Calculated properties

PBEsol ΔSCF on HSE06 geometries run on (001)-oriented monoclinic HfO2 on amorphous SiO2, Hf atom (bonded to 6 O at 1.95 to 2.33 Å; 2.2 Å from the defect's centre; 1.1 Å into the monoclinic HfO2 from the interface) at an O vacancy (charge +1; spin moment 1 μB; 0.8 Å into the monoclinic HfO2 from the interface) in a stack (remark: atoms' shifts narrowly missed their lab check; one small model of the interface; the frozen core made Hf's shifts 21% too large in test molecules) finished: initial-state Hf 4f binding-energy shift with respect to the mean peak position inside the monoclinic HfO2 without the defect = 0.26 eV